First-principles data

Ir (Fm-3m), kink in the A step (close-packed, with a square microfacet) on the (111) surface, unreconstructed, from the vicinal (659) surface with kinks 9.5 Å apart and terraces 8.9 Å wide
functional: PBEsol
reduction in kink energy due to relaxation: 90 meV
number of extra broken bonds per kink relative to the straight step (3.25 Å cutoff): 1